Calculated properties

Task: estimate the DFT-r2SCAN result for an O atom (bonded to 2 Ga and 1 Zn at 1.84 to 1.97 Å) in amorphous In-Ga-Zn oxide (In:Ga:Zn = 1:4:1) (defect-free, quenched sample 8) (remark: such values missed their lab check; a learned potential made the glass; the sign means little, as η is near 1).
Answer: electric quadrupole coupling constant C_Q of the O-17 nucleus -4.77 MHz and quadrupolar asymmetry 0.99

Q: What does PBE0-D3(BJ)//ωB97X-D3(BJ) give for the gas-phase dissociative electron attachment e⁻ + NbCl4(OtBu) → NbCl3(OtBu)⁻ + Cl (remark: not checked against measurements)?
A: The 0 K thermochemical threshold energy is 1.43 eV.

Q: What does RPBE on r2SCAN geometries give for the recoil ejection of O from the surface of aluminum (100) (clean starting surface, added oxygen coverage 0.8 nm⁻²) (O knocked outward at 0° to the surface normal, no atom higher, 3 O-Al bonds to the substrate, 1.27 nm² supercell at 0 K) (remark: the same calculation in r2SCAN missed its lab check on differences between elements' cohesive energies)?
A: The neutral O removal energy at frozen geometry is 6.87 eV.

Q: What does HSE06 on r2SCAN geometries give for 4H-SiC (P63mc) with S on 2.78% of the C sites (1.3×10²¹ cm⁻³) (periodic array of neutral dopants, site beside 4 Si (hexagonal), at the undoped r2SCAN lattice, site symmetry m, no spin-orbit coupling) (remark: not checked against measurements; another form is close in energy, and other methods may prefer it)?
A: The calculated occupied–unoccupied gap of the doped cell on the sampled k-grid is 0.700 eV.

Task: estimate the rev-vdW-DF2 result for Co/Si-terminated CoSi(100) with O in a subsurface interstitial position (least tightly bound of 8 adsorbed O per cell (10.3 per nm²), incorporated at its most favorable site up to 2.15 Å into the slab, with the others kept on the surface).
Answer: maximum host displacement Δr_max due to all O atoms in the cell 1.04 Å and lattice distortion energy of the host per cell, induced by all O atoms together 3.75 eV

Task: estimate the DFT-HSE06 result for In on Si's site next to Te on Si's site in diamond cubic Si (space group Fd-3m) (charge 0, spin 1/2, about C3v symmetry, nucleus: Si with 3 Si at 2.33 to 2.34 Å and 1 Te at 2.61 Å, with the most spin, mean of 3 alike) (remark: the cell is far too small for this state; the isotropic part lacks core polarization).
Answer: smallest-magnitude principal value of the ²⁹Si hyperfine tensor -3.40 MHz, ²⁹Si principal hyperfine coupling constant (intermediate in magnitude) -3.56 MHz and ²⁹Si HF tensor principal value Aii (largest in magnitude) -29.2 MHz

Task: estimate the LAK on r2SCAN geometries result for an O atom (bonded to 3 In; 3.11 Å from the defect) at an O vacancy with one H 2.8 Å away (charge -1; as H on metal; the missing O was bonded to 4 In; the metals nearest to the vacant site are In at 1.8 Å, In at 2.1 Å, In at 2.1 Å, In at 2.6 Å and In at 3.7 Å) in amorphous In2O3 (remark: such values missed their lab check; a learned potential made the glass; it may ionize in a larger cell; metals trap two of the electrons, and in HSE06 such forms are almost never as stable as charge +1).
Answer: electric quadrupole coupling constant C_Q of the O-17 nucleus 5.42 MHz

Q: What does DFT-HSE06 give for C_O + F near the interface of amorphous Al2O3 on amorphous InGaZnO4 (d_int = 1.2 Å (in a-InGaZnO4, from interface #1)) (remark: one site in one model; its depth differs with its charge)?
A: The net spin moment of the cell at charge 0 is 1 μB and the max. Hirshfeld spin per atom (C, q = 0) is 0.47 μB.

Q: What does r2SCAN+rVV10 give for the reaction Si-H + H2 → Si-H + H2 of one molecule with one Si-H bond in silicon-rich amorphous SiN:H containing 13 at.% hydrogen (modeled as Si52N56H16) (at one 1.49 Å bond picked for a low transition state, with the attacked Si bonded to 1 H, 2 N and 1 Si, and the leaving H to 1 Si) (remark: this method missed its lab check on reaction energies; the glass is a bond-switching model; an exchange, so it measures only a rearrangement of the glass)?
A: The reaction free energy (25 °C, 1 bar of each gas, by-product in the gas phase) is 0.00 eV, the reaction free energy (400 °C, 1 bar of each gas, by-product in the gas phase) is 0.00 eV and the reaction free energy (900 °C, 1 bar of each gas, by-product in the gas phase) is 0.00 eV.

Task: estimate the rev-vdW-DF2 result for the reaction Ti(N(CH3)2)2Cl2* → Ti(CH3NCH2)(N(CH3)2)Cl2* + H* on Al-terminated Al3Ti(110) precovered with 7.1 CH3 per nm² (lateral cell area: 1.4 nm²) (remark: this method missed its lab check on clean surfaces' barriers; the layer has a lower arrangement that the search missed; the program warned about an electronic state; the search may have missed a lower arrangement of the layer; the layer is metastable).
Answer: transition-state level on the energy profile, with the gas-phase reactant as zero 1.41 eV

Q: What does rev-vdW-DF2//r2SCAN+rVV10 give for O/Ta(110) with 9.8 O atoms nm⁻² adsorbed on the originally clean surface (A = 0.92 nm² per surface cell) (remark: r2SCAN+rVV10 missed its lab check on level shifts)?
A: The WF is 4.92 eV and the change in work function from the unmodified surface is -0.01 eV.

Task: estimate the DFT-PBEsol result for the band of the Si-O stretch of OH bonded to Hf and Si (one mode per cell) at the reacting site after the step Hf-O-H* + GaMe3 → Hf-O-GaMe2* + CH4 (earlier: HfCl4 binds at O-H and loses Cl as HCl, then H2O replaces the grafted group's Cl with OH, releasing HCl (three times)) on α-cristobalite SiO2(101) slab bearing 4.9 single silanols (≡Si-OH) per square nanometer of surface (A_cell = 1.6 nm²) (remark: such values missed their lab check in r2SCAN+rVV10; the product may have lower forms).
Answer: harmonic frequency 827 cm⁻¹

Task: estimate the detailed balance with unit sticking on r2SCAN+rVV10//rev-vdW-DF2 result for cyclo[CH(CH3)CH2CH2CH2CH2]* on D0₂₃-ZrAl3(110), Al termination (remark: the same calculation in rev-vdW-DF2 missed its lab check on binding energies).
Answer: log10 k_des (s⁻¹) at 200 °C 11.6, log10 k_des (s⁻¹) at 300 °C 12.3 and log10 k_des (s⁻¹) at 400 °C 12.8

Task: estimate the ωB97M-V//ωB97X-D3(BJ) (ωB97X-V for some structures) result for the gas-phase oxidative addition MoCp(CO)(NO) + HBr → MoHCpBr(CO)(NO) (remark: this method missed its lab check on transition metals' reaction enthalpies; the path may end in a higher isomer of the product).
Answer: heat of reaction ΔH at 298 K -180.4 kJ mol⁻¹, Gibbs free energy change for the reaction at 100 °C and 1 bar -123.6 kJ mol⁻¹, Gibbs free energy change for the reaction at 200 °C and 1 bar -108.0 kJ mol⁻¹, Gibbs free energy change for the reaction at 300 °C and 1 bar -92.4 kJ mol⁻¹ and Gibbs free energy change for the reaction at 400 °C and 1 bar -76.8 kJ mol⁻¹

Q: What does r2SCAN-D4/SMD//B3LYP-D4 give for the splitting of the Ge–N bond of GeF3-NHGe(OH)3 (a molecular model of the oxidised surface of germanium nitride) on reaction with HF in water (associative attack at 1 molar etchant, with 3 more water molecules included explicitly) (remark: this method missed its lab check)?
A: The ΔG for forming the fourth intermediate, an adduct, from the isolated reactants at 25 °C is -79.7 kJ mol⁻¹, the Gibbs energy change from the separated reactants to the fifth transition state (Ge–N bond rupture) at 25 °C is -34.2 kJ mol⁻¹ and the Gibbs free energy change from the separated reactants to the product complex at 25 °C is -76.6 kJ mol⁻¹.

Q: What does HSE06 on r2SCAN geometries give for an In atom (bonded to 6 O; 3.20 Å from the defect) at interstitial H (charge +1; as a hydroxyl; nearest metals Zn at 2.4 Å, Zn at 2.5 Å, Zn at 2.7 Å, Zn at 2.8 Å and Ga at 3.1 Å) in amorphous indium gallium zinc oxide with an atomic ratio of In:Ga:Zn = 3:1:2 (remark: such values missed their lab check, which had only other elements; a learned potential made the glass)?
A: The nuclear quadrupole interaction constant C_Q(¹¹⁵In) is -71 MHz.

Q: What does DFT-r2SCAN give for diffusion of the Mo self-interstitial along the coincidence interface of tetragonal MoSi2(110) with N-terminated TiN(111) (matched at 4:9 surface cells, rotated by 0.1°, TiN strained by 0.9% and 0.6%) (remark: this method missed its lab check; an idealized interface)?
A: The point-defect segregation energy from bulk MoSi2 (negative if exothermic) is -7.95 eV.

Q: What does DFT-PBEsol give for Bi5 cluster adsorbed on clean RuO2(110) (adsorption only, no surface reaction) (remark: the same calculation in r2SCAN+rVV10 missed its lab check; the slab's magnetism may be an artefact)?
A: The E(heaped or upright) − E(flat-lying) is 0.47 eV.

Task: estimate the DD-RSH-CAM result for W on Sr's site in Aurivillius-phase SrBi2Ta2O9 (space group Cmc21).
Answer: ZPL (h⁺ capture at q = +3) 2.73 eV, reorganisation energy λ for hole capture by a centre of charge +3 1.19 eV, ⟨ħω⟩ (h⁺ capture, initial q = +3) 71 meV, ΔEb (classical, nonradiative hole capture, q = +3) 0.50 eV, peak photon energy emitted if hole capture by the +3 charge state is radiative 1.54 eV and full width at half maximum of the emission band at 300 K for hole capture at charge +3 0.73 eV

Task: estimate the HSE06 on r2SCAN geometries result for an O atom (bonded to 3 In and 1 Zn; to 3 In without the defect; 3.90 Å from the defect) at interstitial H (charge +1; as a hydroxyl; nearest metals Zn at 2.3 Å, Zn at 2.5 Å, In at 2.6 Å, In at 2.8 Å and In at 2.8 Å) in amorphous indium gallium zinc oxide with an atomic ratio of In:Ga:Zn = 3:1:1 (remark: such values missed their lab check; a learned potential made the glass; includes a lasting rearrangement of the glass).
Answer: electric quadrupole coupling constant C_Q of the O-17 nucleus 2.28 MHz

Task: estimate the PBEsol (partly with r2SCAN force constants) + T-matrix result for Re on Ge's site in diamond-cubic Ge (space group Fd-3m) (charge -1) (remark: not checked against measurements; the host's gap nearly or wholly closes in this functional).
Answer: frequency of the lowest phonon-scattering resonance, sharp or broad, determined from scattering phase shifts 1.9 THz

Task: estimate the DFT-r2SCAN result for B on Ga's site next to Ca on Ga's site in wurtzite GaN (space group P63mc) (charge -1, Cs symmetry, local vibrational mode: the 6th highest of 8 found about its light atoms, in a phonon gap) (remark: the structure may be metastable in r2SCAN).
Answer: kinetic energy distribution (KED) fraction for the B atom in the defect 0.24, mode kinetic energy fraction on N at 1.46 Å from the defect's B 0.23, KE(N)/KE(mode) for N at 1.56 Å from defect B (higher ratio of 2 such atoms) 0.14, fraction of the mode's kinetic energy on an N atom 1.56 Å from the defect's B (smaller fraction of 2 such atoms) 0.14, fractional contribution to the mode kinetic energy from a N atom in the neighbourhood of the defect 0.02 and angle between the c axis and the displacement of the defect B atom 22 deg

Q: What does r2SCAN+rVV10 give for an O dangling bond (backed by one Al) near the interface of amorphous Al2O3 on monolayer WSe2 (1.1 Å into the amorphous Al2O3 from interface 2, total charge 0, reaction: O-H + H′2 → O-H′ + HH′) (remark: one path at one site in one model; only H's modes are counted; not checked against measurements)?
A: The zero-point energy correction to the forward activation energy, with hydrogen is 0.059 eV, the zero-point correction to the forward migration or reaction barrier for ²H is 0.041 eV, the zero-point vibrational energy correction to the reverse activation barrier, ordinary hydrogen (¹H) is 0.058 eV, the change in reverse barrier height due to zero-point energy, D case is 0.041 eV, the ΔZPE of reaction for H is 0.001 eV and the ZPE correction to ΔE_rxn with D in place of H is 0.001 eV.

Q: What does DFT-PBEsol give for Ga on Fe's site in bcc Fe (space group Im-3m) (remark: the same calculation in RPBE missed its lab check)?
A: The relaxation volume is 1.9 Å³, the slope of the defect formation energy versus biaxial strain in the (110) plane (tensile positive) is -33 meV/% and the strain derivative of the defect formation energy under uniaxial tension along [100] is -8 meV/%.

Task: estimate the DFT-HSE06 result for an Al atom (bonded to 4 O at 1.72 to 1.93 Å; 2.7 Å from the defect's centre; 5.1 Å into the amorphous Al2O3 from the other interface) at an O vacancy (charge +2; 4.2 Å into the amorphous Al2O3 from the interface) in a stack of amorphous HfO2 film on amorphous Al2O3 (remark: one small model of the interface; includes a wider rearrangement of the stack).
Answer: IAO atomic charge of aluminum in the electronic ground state 1.37 e

Q: What does r2SCAN+rVV10 give for Sb4 cluster adsorbed on clean TiC(100) (lowest-energy 3D or upright configuration)?
A: The closest Sb···Sb contact within the cluster is 2.81 Å, the min. distance to a surface carbon atom is 2.16 Å, the cluster charge by Bader (QTAIM) partitioning is 0.52 e, the net spin magnetisation of the cluster by Hirshfeld partitioning is 0.0 μB and the metal–support adhesion energy of the whole cluster, with the free cluster held in its adsorbed shape (positive if bound) is 5.72 eV.

Q: What does r2SCAN with half a core hole give for an O atom (of a hydroxyl; neighbours Ga at 1.85 Å (which has 4 O), Zn at 2.00 Å (4 O), Zn at 2.32 Å (5 O); H at 1.002 Å; 1.0 Å from the defect) at interstitial H (charge +1; as a hydroxyl; nearest metals Zn at 2.2 Å, Ga at 2.5 Å, Zn at 2.5 Å, Zn at 2.9 Å and Ga at 3.0 Å) in amorphous oxide of Ga and Zn in the atomic ratio 1:2 (convolved with a 1 eV broadening function, energies calibrated on the observed peak of ZnO) (remark: not checked against measurements; a learned potential made the glass)?
A: The O K-edge absorption cross section at the 1st of 2 peaks is 1.41 Mb and the peak absorption cross section at the oxygen K edge (2nd peak out of 2) is 1.32 Mb.

Q: What does harmonic transition-state theory on rev-vdW-DF2 give for the reaction Al(iPr-amd)(C2H5)* → Al(iPr-amd)* + C2H5* on Al-terminated NiAl(100) (iPr-amd: N,N'-diisopropylacetamidinate) (remark: this method missed its lab check on barriers; the barrier may be far too high, as the top wasn't joined to the reactant; no saddle, as the path falls straight to the products)?
A: The base-10 logarithm of the forward reaction rate constant in s⁻¹ at 200 °C is 3.4, the base-10 logarithm of the forward reaction rate constant in s⁻¹ at 300 °C is 5.5, the base-10 logarithm of the forward reaction rate constant in s⁻¹ at 400 °C is 6.9 and the log10(k_rev/s⁻¹) at 300 °C, per site at unit coverages is 4.0.

Task: estimate the rev-vdW-DF2 result for the reaction cyclo[CH(SiI)CHCHCHCH]* → (Cp)* + SiI* on Si-terminated ZrSi2(021) (axes c < a < b) (remark: not checked against measurements).
Answer: energy change of the surface reaction, each species adsorbed on its own -0.56 eV

Q: What does HSE06 on r2SCAN+rVV10 geometries give for rocksalt-structured ZnO with substitutional Ga (4.17% of cation sites) and charge-compensating cation vacancies (2.08% of cation sites) (stress-free, Zn45Ga2O48 SQS supercell, one configuration) (remark: this method missed its lab check)?
A: The calculated electronic band gap (counting any defect levels) is 2.77 eV.

Task: estimate the optB88-vdW//rev-vdW-DF2 result for HCOOH* decomposition to COOH* + H* over Ir(111) in the presence of coadsorbed ethylcyclopentadienyl (EtCp) at 1.9 nm⁻² (lateral cell area: 1.61 nm²) (remark: the same calculation in rev-vdW-DF2 missed its lab check on clean surfaces' barriers).
Answer: activation energy (Ea) relative to the adsorbed reactant state 0.61 eV and ETS − E(separately adsorbed products) 1.19 eV

Q: What does r2SCAN-D4/SMD//B3LYP-D4 with 12 explicit outer waters give for the reaction [Co(C3H4N2)2(H2O)4]²⁺ + C3H4N2 ⇌ [Co(C3H4N2)3(H2O)3]²⁺ + H2O in aqueous solution (ligand, in any protonation state: imidazole) (remark: the same calculation in ωB97M-V/SMD missed its lab check; the method's mean absolute error on like measurements is 2.9 log units)?
A: The common logarithm of the equilibrium binding constant at 25 °C is 2.7.